DFT results

At the r²SCAN level, Mg2Ir5GeB2 [P4/mbm, #127] shows a density of 14.19 g/cm3, a formation energy with respect to competing phases of -77 meV/atom, an energy of cohesion of 6.08 eV per atom and a density of states at the Fermi level of 0.12 per eV per atom.
According to r2SCAN+rVV10, Cs2ZnCl4 [P21/m] has a density of 3.48 g/cm3, a formation energy with respect to competing phases of 11 meV/atom and an energy of cohesion of 3.24 eV per atom. In experiments on Cs2ZnCl4 (Pnma), the density is 3.329 g/cm³ (pycnometry).
According to PBE, YZr2Mo6 [P-3m1, #164] has a density of 8.30 g/cm3, a formation energy with respect to competing phases of 43 meV/atom, an energy of cohesion of 6.10 eV per atom and a density of states at the Fermi level of 0.72 per eV per atom.
According to PBE, NaCl-type protactinium mononitride has a density of 13.39 g/cm3, a formation energy with respect to competing phases of -204 meV/atom, an energy of cohesion of 7.74 eV per atom and a density of states at the Fermi level of 0.61 per eV per atom.
At the r2SCAN+rVV10 level, Al2TeSe2 [Cmc21] shows a density of 4.13 g/cm3, a formation energy with respect to competing phases of 45 meV/atom and an energy of cohesion of 3.88 eV per atom.
According to r²SCAN, BaCa3Ti2O7(O2) [Pmc21, #26] has a density of 4.26 g/cm3, a formation energy with respect to competing phases of 33 meV/atom and an energy of cohesion of 6.00 eV per atom.
According to r²SCAN, Ca2BiI [Fd-3m, #227] has a density of 4.80 g/cm3, a formation energy with respect to competing phases of 22 meV/atom and an energy of cohesion of 3.29 eV per atom.
According to r2SCAN+rVV10, AgAuO2 [C2/m, #12] has a density of 10.01 g/cm3 and an energy of cohesion of 3.37 eV per atom.
At the PBE level, CsLa6Bi3 [I4/mmm, #139] shows a density of 6.48 g/cm3, a formation energy with respect to competing phases of 50 meV/atom, an energy of cohesion of 4.00 eV per atom and a density of states at the Fermi level of 1.38 per eV per atom.
According to r²SCAN, SrSm2S2F4 [I4/mmm, #139] has a density of 5.80 g/cm3 and a formation energy with respect to competing phases of 20 meV/atom.
According to r²SCAN, SbO(AsO4) [C2/c, #15] has a density of 4.89 g/cm3, a formation energy with respect to competing phases of 9 meV/atom and an energy of cohesion of 4.18 eV per atom.
At the r²SCAN level, ordered Ba0.5Sr0.5O [P4mm, #99] shows a density of 5.51 g/cm3, a formation energy with respect to competing phases of 35 meV/atom and an energy of cohesion of 5.21 eV per atom.
At the r²SCAN level, Mg2ZnCl6 [P-31m, #162] shows a density of 2.63 g/cm3, a formation energy with respect to competing phases of 15 meV/atom and an energy of cohesion of 3.30 eV per atom.
According to r²SCAN, CuTa3O8 [C2/c] has a density of 8.73 g/cm3, a formation energy with respect to competing phases of 38 meV/atom and an energy of cohesion of 6.94 eV per atom.
At the r²SCAN level, 4H-Ag [P63/mmc] shows a density of 10.35 g/cm3, a formation energy with respect to competing phases of 3 meV/atom, an energy of cohesion of 2.87 eV per atom and a density of states at the Fermi level of 0.26 per eV per atom. Experimentally, Ag (Fm-3m) has a density of 10.5 g/cm³ (bulk). Experimentally, Ag (fcc, Fm-3m) has a cohesive energy of 284.6 kJ/mol, or 2.95 eV per atom.
At the r2SCAN+rVV10 level, Nb3Cl7 [I4/m, #87] shows a density of 3.94 g/cm3 and an energy of cohesion of 4.49 eV per atom. As measured, Nb3Cl7 (Cmce) has a density of 3.78 g/cm³.
At the r²SCAN level, anhydrous cadmium sulfate (CdSO4) [Cmcm, #63] shows a density of 4.39 g/cm3, a formation energy with respect to competing phases of -92 meV/atom and an energy of cohesion of 4.10 eV per atom. Experiment gives CdSO4 (Pmn21) a density of 4.69 g/cm³ (293 K).
At the r²SCAN level, MoReP [Pnma, #62] shows a density of 12.38 g/cm3, a formation energy with respect to competing phases of 197 meV/atom, an energy of cohesion of 5.74 eV per atom and a density of states at the Fermi level of 0.70 per eV per atom.
At the r²SCAN level, NdNiSb [P4/nmm] shows a density of 7.98 g/cm3, a formation energy with respect to competing phases of 99 meV/atom and a density of states at the Fermi level of 0.40 per eV per atom.
At the r²SCAN level, SrGeN2 [I-42d, #122] shows a density of 5.45 g/cm3, a formation energy with respect to competing phases of 23 meV/atom and an energy of cohesion of 4.52 eV per atom.
At the r2SCAN+rVV10 level, K3Au3As2 [P-3m1, #164] shows a density of 5.15 g/cm3, a formation energy with respect to competing phases of 95 meV/atom and an energy of cohesion of 2.99 eV per atom.
According to PBE, K3Na2AlO4 [P42/nnm, #134] has a density of 2.28 g/cm3, a formation energy with respect to competing phases of 118 meV/atom and an energy of cohesion of 3.68 eV per atom.
According to r²SCAN, Gd2Ru5B4 [Fmmm, #69] has a density of 9.46 g/cm3, a formation energy with respect to competing phases of 20 meV/atom, an energy of cohesion of 6.36 eV per atom and a density of states at the Fermi level of 0.57 per eV per atom.
According to r²SCAN, lithium beryllium silicate (Li2BeSiO4) [I-4, #82] has a density of 2.72 g/cm3 and an energy of cohesion of 5.69 eV per atom. Measurements on Li2BeSiO4 (liberite, Pc) find a density of 2.69 g/cm³ (measured specific gravity).
At the r²SCAN level, cubic perovskite RbPaO3 shows a density of 7.19 g/cm3, a formation energy with respect to competing phases of -162 meV/atom and an energy of cohesion of 6.46 eV per atom.
At the r2SCAN+rVV10 level, hafnium(IV) sulfide (HfS2) [P63/mmc, #194] shows a density of 6.02 g/cm3, a formation energy with respect to competing phases of 244 meV/atom and an energy of cohesion of 5.84 eV per atom. Measurements on HfS2 (hexagonal, P-3m1) find a density of 6.03 g/cm³ (theoretical density).
At the r²SCAN level, RaPd2Ga2 [C2/c, #15] shows a density of 7.96 g/cm3, a formation energy with respect to competing phases of 23 meV/atom, an energy of cohesion of 3.73 eV per atom and a density of states at the Fermi level of 0.45 per eV per atom.
According to r²SCAN, Hf2NS2 [R-3m, #166] has a density of 8.16 g/cm3, an energy of cohesion of 6.43 eV per atom and a density of states at the Fermi level of 0.21 per eV per atom.
At the r²SCAN level, Pd7Sb [Fm-3m] shows a density of 11.59 g/cm3, a formation energy with respect to competing phases of 11 meV/atom, an energy of cohesion of 4.14 eV per atom and a density of states at the Fermi level of 1.22 per eV per atom.
According to r²SCAN, cubic perovskite potassium metatantalate has a density of 7.01 g/cm3, a formation energy with respect to competing phases of -92 meV/atom and an energy of cohesion of 6.39 eV per atom. In the lab, it shows a density of 7.022 g/cm³ (cubic perovskite, calculated from crystal structure).
According to r²SCAN, TiGeSi [Cmcm, #63] has a density of 5.43 g/cm3, a formation energy with respect to competing phases of 56 meV/atom, an energy of cohesion of 4.89 eV per atom and a density of states at the Fermi level of 0.23 per eV per atom.
At the r2SCAN+rVV10 level, Li2MgS2 [P-3m1, #164] shows a density of 2.13 g/cm3, a formation energy with respect to competing phases of 23 meV/atom and an energy of cohesion of 3.80 eV per atom.